DFT results

Compound & Space group & System & Functional & E − E$_{ref}$ (PBEsol, ref: lower-energy structure in the trial report) [meV per atom] \\
\hline
pyrochlore yttrium dititanate & - & compare: structure & PBEsol against the same structure & 17 \\
thorium ditelluride & P$\bar{3}$m1 & compare: structure & PBEsol against the same structure & 129 \\
lithium metagermanate & Cmc2$_{1}$ & compare: structure & PBEsol against the same structure & 25 \\
LiTlO2 & I41/amd & compare: structure & PBEsol against the same structure & 30 \\